Calculations on a pair made of substitutional indium on the gallium site and substitutional manganese on the gallium site in wurtzite GaN (P6₃mc) (charge 0, spin 2, about Cs symmetry, nucleus: Ga with 4 N at 1.94 to 1.96 Å, 3.13 Å from the atom with the most spin, mean of 2 alike) with HSE06 hybrid DFT (remark: the isotropic part lacks core polarization) yield an isotropic hyperfine parameter a(⁶⁹Ga) of 10.0 MHz and a ⁶⁹Ga anisotropic hyperfine parameter b (A∥ = a + 2b) of 0.73 MHz.